When one impact of a neutral 8 eV He atom on bare W(100) surface (incident along the normal, on a line that passes 1.86 Å from W at the top and 1.91 Å from W at the top, slab at 0 K, at the moment of the greatest force on the projectile) is calculated with r2SCAN molecular dynamics (remark: one trajectory, not a mean), the force on the projectile is 9.5 eV/Å, the distance from the projectile to the nearest W atom is 1.47 Å, the depth of the projectile (below the host's highest atom, negative above it) is 0.57 Å and the kinetic energy of the projectile is 1.31 eV. When one impact of a neutral 25 eV Ar atom on initially adsorbate-free p(2×2) asymmetric-dimer Si(100) slab with F added at an areal density of 13.5 nm⁻² (incident along the normal, aimed at a point 0.1 Å from the highest Si atom, on a line that passes 1.30 Å from F 0.8 Å above the top and 1.50 Å from F 0.6 Å above the top, slab at 0 K, at the moment of the greatest force on the projectile) is calculated with r2SCAN molecular dynamics (remark: one trajectory, not a mean), the force on the projectile is 38.9 eV/Å, the distance from the projectile to the nearest Si atom is 1.56 Å, the depth of the projectile (below the host's highest atom, negative above it) is -1.46 Å and the kinetic energy of the projectile is 5.39 eV.